Calculated properties

1. ScPtGa (Pnma): DFT (PBEsol) (remark: not checked against measurements) a-axis ρ₀λ figure of merit in the constant-mean-free-path approximation 9.27 ×10⁻¹⁶ Ω m², resistivity–mean free path product for transport along b, constant-λ approximation 13.2 ×10⁻¹⁶ Ω m², (ρ₀λ)_c, constant mean free path 23.0 ×10⁻¹⁶ Ω m², directionally averaged resistivity–mean free path product, constant-λ approximation 13.2 ×10⁻¹⁶ Ω m²